Simulation summary

Pna21 CdP2(100) on P63mc ZnO(10-10), fit 2; r2SCAN+rVV10; ideal work of separation (W_sep): 1.23 J m-2; shortest film–substrate distance: 2.21 Å; dipole potential step across the interface: -0.270 eV
SrN₂O₆(110) (Pa3̄) grown on CdZnTe₂(100) (P4̄m2) [zincblende (110)]; r2SCAN+rVV10; ideal work of separation (W_sep): 0.307 J m-2; shortest film–substrate distance: 2.39 Å; dipole potential step across the interface: -0.0760 eV
Fddd TiSi2(111) on P21/m MoTe2(001); r2SCAN+rVV10; ideal work of separation (W_sep): 0.428 J m-2; shortest film–substrate distance: 2.74 Å; contact potential: -0.195 eV
Fe₃Si(110) (Fm3̄m) grown on Au(110) (Fm3̄m); r2SCAN+rVV10; ideal work of separation (W_sep): 3.07 J m-2; shortest film–substrate distance: 2.49 Å; contact potential: -0.290 eV
Ag(110) (Fm3̄m) grown on AgCu₂PS₄(010) (Pmn2₁); r2SCAN+rVV10 (remark: this method failed a lab check: work of separation); ideal work of separation (W_sep): 0.834 J m-2
R-3m Bi2Te3(0001) on R3m InSe(0001); r2SCAN+rVV10; ideal work of separation (W_sep): 0.203 J m-2; shortest film–substrate distance: 3.59 Å; dipole potential step across the interface: -0.0137 eV
TlBiS₂(0001) (R3̄m) grown on InP(111)A (F4̄3m), lattice match 2; r2SCAN+rVV10; ideal work of separation (W_sep): 0.412 J m-2; shortest film–substrate distance: 2.74 Å; dipole potential step across the interface: -0.587 eV
Cr₃C₂(001) (Pnma) grown on CdSe(101̄0) (P6₃mc); r2SCAN+rVV10 (remark: this method failed a lab check: work of separation); ideal work of separation (W_sep): 1.62 J m-2
Bi₂In₄S₉(001) (P2₁/m) grown on ZnS(100) (F4̄3m), lattice match 2; r2SCAN+rVV10; ideal work of separation (W_sep): 0.705 J m-2; shortest film–substrate distance: 2.30 Å; dipole potential step across the interface: -0.602 eV
BeO(112̄0) (P6₃mc) grown on SiO₂(011̄1) (P3₂21); r2SCAN+rVV10; ideal work of separation (W_sep): 0.907 J m-2; shortest film–substrate distance: 1.48 Å; dipole potential step across the interface: -0.967 eV
R-3c TeO3(01-12) on Fm-3m HfO2(110), fit 2; r2SCAN+rVV10; ideal work of separation (W_sep): 1.17 J m-2; shortest film–substrate distance: 2.06 Å; dipole potential step across the interface: 1.45 eV
Pt(100) (Fm3̄m) grown on RbDyO₂(101̄1) (R3̄m); r2SCAN+rVV10 (remark: this method failed a lab check: work of separation); ideal work of separation (W_sep): 1.01 J m-2
Pr₂O₃(0001) (P3̄m1) grown on MoTe₂(0001) (P6₃/mmc); r2SCAN+rVV10; ideal work of separation (W_sep): 0.397 J m-2; shortest film–substrate distance: 3.22 Å; dipole potential step across the interface: -0.126 eV
SnS₂(0001) (P3̄m1) grown on AgAlS₂(110) (I4̄2d); r2SCAN+rVV10; ideal work of separation (W_sep): 0.175 J m-2; shortest film–substrate distance: 2.99 Å; dipole potential step across the interface: -0.247 eV
LaNi₂(100) (Fd3̄m) grown on Hf(0001) (P6₃/mmc), lattice match 2; r2SCAN+rVV10; ideal work of separation (W_sep): 3.29 J m-2; shortest film–substrate distance: 2.44 Å; contact potential: -1.17 eV
Pt(100) (Fm3̄m) grown on La₂Pd₂O₅(100) (P4₂/m), lattice match 2; r2SCAN+rVV10 (remark: this method failed a lab check: work of separation); ideal work of separation (W_sep): 1.58 J m-2
TaB₂(101̄1) (P6/mmm) grown on Al₅C₃N(0001) (P6₃/mmc); r2SCAN+rVV10 (remark: this method failed a lab check: work of separation); ideal work of separation (W_sep): 1.40 J m-2
SrCl₂(111) (Fm3̄m) grown on Mg₂Si(111) (Fm3̄m); r2SCAN+rVV10; ideal work of separation (W_sep): 0.364 J m-2; shortest film–substrate distance: 2.61 Å; dipole potential step across the interface: -0.153 eV
MoP(101̄1) (P6̄m2) grown on GaSb(110) (F4̄3m); r2SCAN+rVV10 (remark: this method failed a lab check: work of separation); ideal work of separation (W_sep): 1.88 J m-2
Ga(001) (Cmce) grown on W(110) (Im3̄m), lattice match 3; r2SCAN+rVV10; ideal work of separation (W_sep): 3.62 J m-2; shortest film–substrate distance: 2.56 Å; contact potential: -0.794 eV
CaZn₂P₂(0001) (P3̄m1) grown on MoSe₂(0001) (P6₃/mmc); r2SCAN+rVV10; ideal work of separation (W_sep): 0.429 J m-2; shortest film–substrate distance: 2.84 Å; dipole potential step across the interface: -0.163 eV
Sn(101) (I4₁/amd) grown on NbAs₂(101̄) (C2/m); r2SCAN+rVV10; ideal work of separation (W_sep): 1.06 J m-2; shortest film–substrate distance: 2.70 Å; contact potential: -1.03 eV
I4/mcm Ir3Si(110) on P21/m ZrTe3(10-1); r2SCAN+rVV10; ideal work of separation (W_sep): 2.76 J m-2; shortest film–substrate distance: 2.50 Å; contact potential: 0.682 eV
Ta₂AlC(0001) (P6₃/mmc) grown on ZrC(100) (Fm3̄m); r2SCAN+rVV10; ideal work of separation (W_sep): 3.81 J m-2; shortest film–substrate distance: 2.22 Å; contact potential: 1.07 eV